Calculations on the reaction O3* → O2* + O* on Rh(211) precovered with 5.6 Cl per nm² (1.07 nm² cell) with optB88-vdW//rev-vdW-DF2 (remark: the same calculation in rev-vdW-DF2 missed its lab check on clean surfaces' barriers; an adsorbed state may be short-lived; no saddle, as the path falls straight to the products; a reactant or product has no intact minimum) yield an energy at the proposed path's maximum minus that of the non-interacting adsorbed products of 1.30 eV.

With r2SCAN+rVV10//rev-vdW-DF2, we obtain for WO2* → WO* + O* on Si-terminated tetragonal WSi2(112) with 12.1 O/nm² preadsorbed (slab area 1.24 × 10⁻¹⁴ cm² per cell) (remark: the same calculation in rev-vdW-DF2 missed its lab check on clean surfaces' barriers; the surface itself rearranges; the layer rearranges into a higher form than its reference, and a lower one may exist; may include a further rebuilding of the surface; no saddle, and the path may rise further) an energy at the proposed path's maximum minus that of the non-interacting adsorbed products of 0.54 eV.